Computed values

## LiSbTe2 [No. 166], (11-20) facet, film thickness 8.5 Å
hybrid DFT (HSE06) results
theoretical smallest direct gap: 1.418 eV